Task: estimate the HSE06 result for K2Mo2O7 in P-1.
Answer: calculated E_g 4.9 eV

Q: What does HSE06 give for YAlGeO5 in Pbam?
A: The calculated E_g is 6.0 eV.